{"compound": "Ba4SbBr5", "space_group": "Immm", "method": "EV93", "electron effective mass [electron masses]": 0.52}
{"compound": "silver dicyanamide", "space_group": "Pnma", "system": "+2% biaxial strain in the (001) plane", "method": "B1WC", "calculated smallest direct gap [eV]": 5.104}
{"compound": "Sc3S2", "space_group": "R-3m", "method": "r2SCAN", "resistivity from phonons at 300 K (in the basal plane) [μΩ cm]": 106.2, "resistivity from phonons at 300 K (along c) [μΩ cm]": 66.52, "electron-phonon coupling constant λ": 0.407, "electrons' mean free path at 300 K [nm]": 2.772}
{"compound": "hexagonal InGaO3", "space_group": "P6_3/mmc", "method": "r²SCAN+D4", "remark": "without LO-TO splitting", "highest zone-center phonon [cm⁻¹]": 681}
{"compound": "B2PAs", "space_group": "P-4m2", "method": "HSE06", "calculated smallest direct gap [eV]": 2.004}
{"compound": "CsKPbF6", "space_group": "P3m1", "method": "HISS", "electron effective mass [electron masses]": 0.92}
{"compound": "GaB3N3As", "space_group": "R3m", "system": "on the lattice of AlB3N3As", "method": "r2SCAN", "density of states within about 0.2 eV of the Fermi level [states/eV per atom]": 0.081}
{"compound": "La5NaS8", "space_group": "I-4", "method": "PBEsol", "shear modulus (Hill average) [GPa]": 38.63, "Young's modulus (Hill average) [GPa]": 98.53, "elastic constant C11 [GPa]": 134.5, "elastic constant C12 [GPa]": 36.70, "elastic constant C13 [GPa]": 44.60}